gaseous α-terpinene, name: 1-isopropyl-4-methyl-1,3-cyclohexadiene
functional: binary-encounter-Bethe (BEB) theory on Hartree-Fock orbitals with an ωB97M-V threshold
remark: not checked against measurements
electron energy at the peak of the ionization cross section: 74 eV